Computed values

r2SCAN predicts that Al$_2$AsSb in P4/mmm, #123 (at 4 GPa) has an electronic density of states near the Fermi level (within about 0.2 eV) of 0.470 states/eV per atom. LDA (VWN) predicts that NiAs-type MoN in P63/mmc (+0.5% biaxial strain in the (0001) plane) has an electronic density of states near the Fermi level (within about 0.2 eV) of 0.486 states/eV per atom and an average band velocity magnitude at E$_F$ of 6.832 10⁵ m/s.